compound	symmetry	system	functional	remark	surface energy per unit area [J/m²]
RhSrAs (11-20) surface	P6₃/mmc, no. 194	4.2-Å-thick slab	r2SCAN+SOC	doubtful: it includes the strain energy of another functional's geometry	0.99
KRb₂OCl (110) surface	Cmcm, no. 63	3.9-Å-thick slab	PET-OMAD-S (machine-learned potential)	-	0.24
Ta8Sn	I4/mmm	(100) surface, 9.8 Å film	hybrid DFT (HSE06)	doubtful: it includes the strain energy of another functional's geometry	3.18
Al₂PSb (11-20) surface	R3m, no. 160	10.3-Å-thick slab	DFT (r2SCAN)	-	0.63